First-principles data

r²SCAN+rVV10 run on PbCdBr4 (P212121), (001) surface finished: surface formation energy = 0.25 J m-2